DFT results

Q: What does ωB97M-V//ωB97X-D3(BJ) give for the product-side complex on the gas-phase abstraction pathway from MoOCl3 + H to MoOCl2 + HCl (triplet) (remark: not checked against measurements)?
A: The 298 K enthalpy referenced to the isolated reactants is -142.1 kJ mol⁻¹.

Task: estimate the r²SCAN+rVV10 result for layered hexagonal phase of AlN containing magnesium at 16.7% and tantalum at 8.33% of the cation sites, constrained to stay flat (clamped to the wurtzite phase's (0001) plane at -3% biaxial strain, one quasi-random Al36Mg8Ta4N48 cell) (remark: not checked against measurements).
Answer: a 3.084 angstrom and unit-cell dimension along the c axis 4.641 angstrom

Q: What does r2SCAN give for Mg-substituted m-phase HfO2 (P21/c) with a Mg cation fraction of 3.12% and a compensating O-vacancy fraction of 1.56% (clamped to the polar phase's (111) plane at -3% biaxial strain, in its own lowest orientation, one quasi-random Hf31MgO63 cell) (remark: not checked against measurements; the monoclinic phase is strongly distorted)?
A: The direction-averaged clamped-strain static permittivity is 19.4, the strain-clamped static permittivity along the film normal, long axis at ~55° and twofold axis at ~55° to the normal, normal within its acute angle is 19.2, the average ion-clamped dielectric constant ε∞ is 4.49, the smallest principal component of the clamped static dielectric tensor is 14.7, the second-largest principal static permittivity at constant strain is 19.0 and the greatest principal value of the static relative permittivity tensor at zero strain change is 24.4.

Task: estimate the r²SCAN+rVV10 result for rutile TiO2 with 1 Sc for Ti and 1 interstitial H in 16 formula units (lowest arrangement found, stress-free, space group P1, the ideal rutile cell's axes a ≤ b) (remark: not checked against measurements; the rutile cell can't hold a distortion that may lower it; functionals disagree on how polar it is; undoped rutile TiO2 comes out much too soft; includes local shifts around the defects).
Answer: mean Ti polar displacement along the a axis 0.018 angstrom, average polar displacement of Ti along b 0.009 angstrom and mean Ti polar displacement along the c axis 0.019 angstrom

Q: What does r²SCAN+rVV10 give for F2 adsorbed on fluorinated monoclinic ZrO2(-111), with 18.0 F per nm² (coverage 0.75 per nm², intact) (remark: the surface is metastable, as it has a lower form; at best metastable, as a reacted form is lower in r2SCAN+rVV10)?
A: The closest-contact distance between adsorbate F and surface Zr atoms not bonded to each other is 3.22 angstrom and the largest F-F bond length change upon adsorption is 0.004 angstrom.

Task: estimate the r²SCAN+rVV10 result for a 5-layer stack of WSe2 in AbA BcB CaC AcA CbC stacking (sites lettered from the bottom, anions in capitals) (remark: not checked against measurements).
Answer: change in average atomic-site electrostatic potential from layer 4 to layer 5 (numbered from the bottom up) -53.9 mV and electron transfer into layer 5 from the underlying layer 4 1.49 ×10¹² cm⁻²

Task: estimate the r²SCAN+rVV10 result for H2O2 on O-precovered Ir(111) (quarter monolayer, fcc hollows, 2×2 periodicity) (coverage 0.98 per nm², intact) (remark: at best metastable, as a reacted form is lower in r2SCAN+rVV10).
Answer: closest bonding distance of adsorbate O to surface Ir 2.19 angstrom, d_min(H···O) of O-H···O hydrogen bonds, adsorbate H to acceptor 1.86 angstrom, largest-magnitude change in O-H bond length on adsorption (signed) 0.015 angstrom and largest O-O bond length change upon adsorption 0.010 angstrom

Task: estimate the r²SCAN+rVV10 result for the reaction HfCp(NMe2)3 → C11H22HfN3* + H* (by C-H scission; HfCp(NMe2)3 = (cyclopentadienyl)tris(dimethylamido)hafnium) at a full inhibitor layer of methanesulfonic acid (bound by MeSO3H → CH3SO3* + ½ H2; 5.7 per nm²), less one molecule per cell, on bare Ru(0001) slab (1.57 nm² cell) (remark: the inhibitors move aside, over an unknown barrier).
Answer: dTS(C–H), reacting atoms 1.57 angstrom, dTS(H–Ru), reacting atoms 1.79 angstrom and dTS(C–Ru), reacting atoms 3.59 angstrom

Q: What does PBE0-D3(BJ)//ωB97X-D3(BJ) give for the gas-phase dissociative ionization e⁻ + AlCl(SMe) → Al(SMe) + Cl⁺ + 2 e⁻ (remark: not checked against measurements)?
A: The thermochemical onset at 0 K is 16.41 eV.

Task: estimate the r²SCAN+rVV10 on rescaled PBEsol geometries result for the (553) surface of nickel disilicide (fluorite structure, unreconstructed, terrace ending in a whole Si-Ni-Si layer, vicinal to (111), lowest-energy edge termination in PBEsol at midway chemical potentials, whose least coordinated atom is Ni with 6 neighbours, stoichiometric) (remark: not checked against measurements).
Answer: specific surface energy 1.4 J/m^2

Task: estimate the transition-state theory with Eckart tunneling on PBE0-D3(BJ)//ωB97X-D3(BJ) result for the reaction of TaI5 with SiH2Cl2 to form Ta(SiHCl2)I4 and HI in the gas phase (remark: not checked against measurements).
Answer: log10(k∞/cm³ molecule⁻¹ s⁻¹) at 100 °C -28.0, log10(k∞/cm³ molecule⁻¹ s⁻¹) at 200 °C -25.4, log10(k∞/cm³ molecule⁻¹ s⁻¹) at 300 °C -23.6 and log10(k∞/cm³ molecule⁻¹ s⁻¹) at 400 °C -22.4

Task: estimate the r²SCAN + T-matrix and Boltzmann transport result for an yttrium-on-zinc substitution in indium gallium zinc oxide (R3m, no. 160) (ordered model, charge +1, no free-carrier scattering, 1e20 defects/cm³) (remark: this method missed its lab check on dopants that give free carriers; the defect's scattering is probably a little low; the real, disordered material conducts heat much less well).
Answer: mean phonon-defect scattering rate τ⁻¹ at 0.5 THz from the force-constant perturbation VK alone 0.042 ns⁻¹, mean phonon-defect scattering rate τ⁻¹ at 1 THz from the force-constant perturbation VK alone 0.56 ns⁻¹, mean phonon-defect scattering rate τ⁻¹ at 1.5 THz from the force-constant perturbation VK alone 4.3 ns⁻¹, mean phonon-defect scattering rate τ⁻¹ at 2 THz from the force-constant perturbation VK alone 12 ns⁻¹, mean phonon-defect scattering rate τ⁻¹ at 3 THz from the force-constant perturbation VK alone 56 ns⁻¹ and mean phonon-defect scattering rate τ⁻¹ at 4 THz from the force-constant perturbation VK alone 18 ns⁻¹

Task: estimate the scalar-relativistic ωB97M-V result for a neutral V atom interacting with a neutral In atom in vacuum (lowest electronic state found, relative to the separate atoms) (remark: not checked against measurements).
Answer: interatomic potential at 0.25 Å 11466.5 eV, interatomic potential at 0.3 Å 7400.3 eV, interatomic potential at 0.35 Å 4982.0 eV, interatomic potential at 0.4 Å 3484.6 eV, interatomic potential at 0.45 Å 2516.9 eV and interatomic potential at 0.5 Å 1869.6 eV

Q: What does PBEsol give for 4-atom tin cluster on the (111) surface of silicon, each top Si atom capped by one H (lowest form found, unreacted with the surface) (remark: the same calculation in r2SCAN+rVV10 missed its lab check; rests on an intact structure that is metastable against reacting with the surface; the program warned about an electronic state; the flat form isn't level)?
A: The energy released per atom on forming the adsorbed cluster from free gas-phase atoms (positive if exothermic) is 2.58 eV.

Task: estimate the DD-PBE0 on HSE06 geometries result for a complex of a vacancy on the oxygen sublattice and a germanium-on-silicon substitution in α-quartz silica (P3221, no. 154) (charge +1, spin 1/2, about C1 symmetry, nucleus: Si with 4 O at 1.61 to 1.62 Å, 3.11 Å from the atom with the most spin) (remark: this charge is never the stable one).
Answer: spin-up minus spin-down electron count in the atom's Voronoi cell 0.008 electrons

Task: estimate the r2SCAN result for an O atom (bonded to 1 In and 2 Ga; 3.39 Å from the defect) at an O vacancy holding two H (charge +2; as one H on metal and a hydroxyl; the missing O was bonded to 1 In and 2 Ga; nearest metals Ga at 1.6 Å, In at 2.1 Å, Ga at 2.7 Å, Ga at 3.0 Å and In at 3.2 Å) in a-In-Ga-O (cation ratio In:Ga = 1:1) (remark: such values missed their lab check; a learned potential made the glass).
Answer: ¹⁷O quadrupole coupling constant (C_Q) 5.67 MHz and quadrupolar asymmetry 0.18

Task: estimate the B2GP-PLYP-D3(BJ)//ωB97X-D3(BJ) result for gaseous CoCp(CO)(NH3) (name: ammine(carbonyl)(cyclopentadienyl)cobalt) (remark: not checked against measurements; a ground state's spin is unsure; spin-contaminated).
Answer: vertical ionization energy 6.10 eV, adiabatic ionisation potential (AIP) 5.43 eV and adiabatic electron affinity EA_ad (anion fragments into a weakly bound complex) 0.75 eV

Q: What does HISS give for an O vacancy near the interface of amorphous Al2O3 on amorphous InGaZnO4 (2.5 Å into the amorphous InGaZnO4 from interface 2, at a site bonded to 1 Ga + 2 In + 1 Zn, Fermi level at the VBM of amorphous InGaZnO4, against O2 molecules) (remark: one site in one model; a nearby site is lower; a lower state of another sort isn't counted; not checked against measurements)?
A: The E_form(q = +1) is 2.09 eV.

Q: What does r²SCAN+rVV10 give for Zn-Hf codoped zincblende GaN with 25% and 25% of the cations replaced, respectively (stress-free, one quasi-random Ga24Zn12Hf12N48 cell)?
A: The Q_Bader(Ga), mean is 1.63 e, the Q_Bader(Hf), mean is 2.31 e, the Q_Bader(Zn), mean is 1.09 e and the Q_Bader(N), mean is -1.66 e.

Task: estimate the HSE06 result for a complex of a vacancy on the oxygen sublattice and a silicon-on-hafnium substitution in ferroelectric orthorhombic hafnium oxide (in its lowest form at each charge) (remark: not checked against measurements).
Answer: hydrostatic strain-induced shift in formation energy for charge state q = 0 at ΔV/V = -1.5% 8 meV, hydrostatic strain-induced shift in formation energy for charge state q = 0 at ΔV/V = +1.5% -36 meV, E_form(ε_biax = -2%) − E_form(ε_biax = 0), (001) plane, q = 0 -178 meV, E_form(ε_biax = +2%) − E_form(ε_biax = 0), (001) plane, q = 0 -62 meV, strain-induced shift in formation energy for charge state q = 0, uniaxial stress along [100], ε = -1% 28 meV and strain-induced shift in formation energy for charge state q = 0, uniaxial stress along [100], ε = +1% -43 meV

Task: estimate the r²SCAN+rVV10 result for one Y atom on free-standing graphene with a divacancy (where it lands, in a periodic sheet of 70 atoms).
Answer: Φ (atom side) 3.45 eV

Task: estimate the r²SCAN-D4//PBE0-D3(BJ) result for the gas-phase reaction La(iPrCp)3 + NH3 → La(iPrCp)2(NH2) + iPrCpH (remark: not checked against measurements; the saddle lies below the separated products; the barrier from the reactants' complex may be much higher).
Answer: Δ‡H (one step, 298 K, from separated reactants) 73.1 kJ mol⁻¹

Task: estimate the harmonic transition-state theory on optB88-vdW//rev-vdW-DF2 result for Cl loss from SiClI3* to give SiI3* and Cl* on the Si-terminated (210) facet of TiSi (axis convention b < c < a) (remark: the same calculation in rev-vdW-DF2 missed its lab check on barriers; an adsorbate has partly split; an earlier saddle may be higher; it probably has a faster way to split; no saddle was found on the path).
Answer: base-10 logarithm of the forward reaction rate constant in s⁻¹ at 200 °C 12.4, base-10 logarithm of the forward reaction rate constant in s⁻¹ at 300 °C 12.6, base-10 logarithm of the forward reaction rate constant in s⁻¹ at 400 °C 12.8 and log10 of the reverse reaction rate per site in s⁻¹ at unit coverages and 300 °C 6.5

Task: estimate the scalar-relativistic r²SCAN result for an isolated pair of neutral Cr and Pd atoms (lowest electronic state found).
Answer: splitting between the two lowest-energy electron configurations found (R = 2.2 Å) 0.26 eV